compound, space group, system, functional, remark, result
PdNiCl₆, "R-3, no. 148", -, r²SCAN, not the ground state, ρ 3.819 g cm⁻³; mean nearest-neighbor separation 2.360 Å; unit-cell edge length a 5.938 Å; lattice constant c 16.14 Å; average distance from the Cl site to its 2 nearest neighbors 2.369 Å
K2SCl4Br2, I4/m, -, r2SCAN+D4, -, "mean electronic dielectric constant ε∞ 3.831; n_avg (long-wavelength limit, mean over directions) 1.957"
IrRh2Pt, I-4m2, -, r2SCAN+SOC, -, computed Eg 0.00 eV
SrAl₂S₄ (strontium thioaluminate), "I422, no. 97", (110)-plane biaxial strain: +1.6%, HSE, -, computed lowest direct band-gap energy E_dir 4.923 eV; energy relative to the unstrained structure 3.497 meV per atom; average of the two in-plane principal stresses (tension taken as positive) 1.448 GPa
BaLa₂SnO₆, "R3, no. 146", -, MACE-MPA-0 (machine-learned potential), -, formation energy per atom -2.88 eV per atom
LiBa₂TiO₆, "Fm-3m, no. 225", -, WC, "doubtful: a missing or small moment may come from starting with too little spin, or none", density of electronic states g(E) within roughly 0.2 eV on either side of the Fermi level 1.332 states/eV per atom; maximum local spin moment 0.000 μB
InGa₄P₂As₃, "R3m, no. 160", -, HSE, -, formation energy per atom -0.44 eV per atom
Mg3ZnS4, P-43m, -, r2SCAN+D3(BJ)-ATM, -, formation energy per atom -1.53 eV per atom